[PBEsol] Na2PF (P3), +1.5% uniaxial strain along [0001]: mean transverse strain = -0.617 %
[MACE-MPA-0 (machine-learned potential)] Nb3TaC3Si (No. 156): bulk modulus = 258 GPa